Computed values

Q: What does G0W0 from r2SCAN, with spin-orbit coupling where it matters, averaged at 300 K, over all directions give for Bi2Ti2O7 (Fd-3m)?
A: The mean electron mass by G0W0 is 0.694 mₑ.

Q: What does G0W0 from r2SCAN, with spin-orbit coupling where it matters, averaged at 300 K, over all directions give for tetragonal ordered ZnSe₀.₂S₀.₈ (I4̄, tetragonal)?
A: The mean electron mass by G0W0 is 0.188 mₑ.

Q: What does G0W0 from r2SCAN, with spin-orbit coupling where it matters, averaged at 300 K give for trigonal Y₂ScN₃ (P3̄m1, trigonal) (start: r²SCAN, carriers: electrons)?
A: The mean electron mass by G0W0 is 0.24 mₑ.

Q: What does G0W0 from r2SCAN, with spin-orbit coupling where it matters, averaged at 300 K, over all directions give for trigonal BaGe₄O₉ (P321, trigonal) (start: r²SCAN, carriers: electrons)?
A: The mean electron mass by G0W0 is 0.36 mₑ.

Task: estimate the G0W0 from r2SCAN, with spin-orbit coupling where it matters, averaged at 300 K, over all directions result for chalcopyrite AgAlSe₂.
Answer: mean electron mass by G0W0 0.167 mₑ